Simulation summary

When KF (space group Fm-3m) is calculated with r²SCAN, the CBM effective mass is 0.55 m_0.
When La_Al[0] in AlLaSi (space group I4₁md) (30 atoms per supercell, pure elements as reference) is calculated with MS2 (remark: doubtful: it includes the strain energy of another functional's geometry), the E_f is 2.51 eV.
When Au_Ni in NiCo₂Fe (space group P4/mmm) (x_Au = 12.5%) is calculated with GGA-PBEsol, the unit-cell parameter a is 3.503 Å, the c is 3.515 Å, the avg. dopant–NN distance (12 neighbors) is 2.551 Å and the relative variation of the volume per atom is 2.094 %.
We ran GGA-PBEsol on In_Rh in PtRhO₄ (space group Cmmm) (1/4 substitution) (remark: doubtful) and found that its ΔE_sub is -1.12 eV.